Compound  Symmetry  Case  Functional  Result
Ti2Fe (110)  #139  12.5 Å film  GGA-PBEsol  density of states within about 0.2 eV of the Fermi level 0.939 states/eV per atom
Cs2TeCl4Br2  #139  -  DFT-LDA  hole mass (harmonic mean over directions) 1.720 m_e
TaSn3S8  #12  2D slab, 2 layers  r²SCAN+D3(BJ)  cleavage energy 0.31 J/m2
Sr2VN3  C2/c  (001) surface, 6.1 Å film  r²SCAN  ionization energy 3.79 eV
Hf2IrPd (001)  #12  19.9 Å film  HSE  calculated band gap 0.00 eV
VIrAl2  #225  -  DFT-LDA  lowest optical phonon at the zone centre (negative if imaginary) 168.9 cm⁻¹
Be2ZnTe3 (010)  #9  18.3 Å film  PBEsol+D3(BJ)  electron affinity 3.45 eV
TiV5  #12  Zr replacing Ti (Zr_{Ti}), 1 in 4  r²SCAN+D3(BJ)-ATM  substitution energy 0.61 eV